Computed values

r2SCAN+rVV10 run on CuInP2S6-type monolayer of CuAlP2S6, uniform polarization reversal at fixed lattice, starting with the dipole pointing up, s is the path length over all atoms (remark: not checked against measurements) finished: change in electrostatic potential from the vacuum below to the vacuum above at s = 0.26 Å along the path = 0.55 V, change in electrostatic potential from the vacuum below to the vacuum above at s = 0.52 Å along the path = 0.43 V, change in electrostatic potential from the vacuum below to the vacuum above at s = 0.78 Å along the path = 0.30 V, change in electrostatic potential from the vacuum below to the vacuum above at s = 1.02 Å along the path = 0.16 V, change in electrostatic potential from the vacuum below to the vacuum above at s = 1.3 Å along the path = 0.00 V